First-principles data

compound & symmetry & theory & remark & magnetization M [μB/atom] \\
\hline
Er3Cu3Sb4 & I-43d & r²SCAN & 4f moments left out & 0.00 \\